Simulation summary

Crystal, Space group, Theory, Remark, Result
Ag8Hg3PtGe4Te8S8, #5, r2SCAN meta-GGA, -, calculated Eg 0.00 eV
monoclinic HfO2, P21/c, "HSE06 with spin-orbit coupling where it matters, at 300 K", -, hole density-of-states effective mass (HSE06) 3.51 m0
RbSmO2, #166, HSE06 hybrid DFT, 4f levels left out, calculated direct band gap 5.04 eV
Mg2Pt3In, #123, r2SCAN+rVV10, -, net spin moment 0.00 μ_B/atom
CdAu2SnSe3S, #8, r2SCAN+rVV10, -, net spin moment 0.00 μ_B/atom
CsCl-type ThBi (221) surface, -, r2SCAN+rVV10, -, surface energy γ 0.99 J/m²
Sc11Cu4In9, #65, r2SCAN meta-GGA, the magnetic order is undecided, net spin moment 0.00 μ_B/atom
FeGa2Al6, #139, r2SCAN meta-GGA, -, calculated Eg 0.00 eV
RbBS3, #14, r2SCAN+rVV10, -, elongation ratio of the Wulff shape 1.57; degree of flatness of the equilibrium particle shape 1.01; relative area of the most exposed facet family in the Wulff construction 34 %; weighted surface energy of the Wulff shape 0.285 J/m²; nanoparticle formation energy (size 5 nm) -0.802 eV/atom; equilibrium crystal shape (ECS) sphericity Ψ 0.92
CaZrN2, #166, r2SCAN meta-GGA, -, net spin moment 0.00 μ_B/atom
BaZnS2, #62, r2SCAN meta-GGA, -, cell volume per atom 24.9 Å^3/atom
Ca3Pt2Ga, #227, DFT (PBEsol), -, cell volume per atom 21.7 Å^3/atom
KSc4Te6, Cmcm, r2SCAN+rVV10, -, elongation ratio of the Wulff shape 1.01; degree of flatness of the equilibrium particle shape 1.113; relative area of the most exposed facet family in the Wulff construction 40 %; weighted surface energy of the Wulff shape 0.49 J/m²; nanoparticle formation energy (size 5 nm) -1.264 eV/atom; equilibrium crystal shape (ECS) sphericity Ψ 0.87
Ti4O5 (001) surface, #87, r2SCAN meta-GGA, "on (001), next to Ti", dissociation barrier of adsorbed NH3 (r2SCAN) 1.34 eV; NH3 dissociation barrier starting from the gas-phase molecule at the r2SCAN level 0.53 eV; final-state energy for NH3 dissociation onto adjacent sites (r2SCAN) -0.82 eV; r2SCAN transition-state energy for NH3 dissociation 0.527 eV
Ba2YGaTe5, #36, a search for surface states (r2SCAN+rVV10), -, calculated band gap narrowing due to unoccupied surface states 0.00 eV; calculated extent of occupied surface states into the band gap 0.59 eV; calculated total extent of surface states into the band gap 0.59 eV
LaC2IO6, C2/c, evGW0, -, calculated Eg 5.98 eV